r2SCAN predicts that CaNb2Ga4 (space group I4/mmm, tetragonal) has a mean interband ε2 from 800 to 2500 nm of 30.
r2SCAN gives Zr2Ru4Ga3 (space group C2/m, monoclinic) a nearest neighbours (Ga–Ga) of 2.44 Å, a nearest neighbours (Ru–Ga) of 2.53 Å and a nearest neighbours (Zr–Ru) of 2.66 Å.
r2SCAN+U predicts that K4CeAc3O8 (space group R-3m, rhombohedral) has an electrons per atom (filled shells, K 3p) of 5.9, a band centre from the valence band top (filled shells, K 3p) of -15.20 eV, an electrons per atom (filled shells, Ce 5d) of 1.2, a band centre from the valence band top (filled shells, Ce 5d) of -3.99 eV, an electrons per atom (filled shells, Ce 4f) of 1.2 and a band centre from the valence band top (filled shells, Ce 4f) of -0.36 eV.
r2SCAN+U+rVV10 gives MoOCl3 (molybdenum trichloride oxide) (space group P21/c, monoclinic) an elastic constant (C44) of 7.5 GPa, an elastic constant (C55) of 5.8 GPa, an elastic constant (C66) of 3.7 GPa, an elastic constant (C15) of 2.7 GPa, an elastic constant (C25) of -2.0 GPa and an elastic constant (C35) of -0.7 GPa.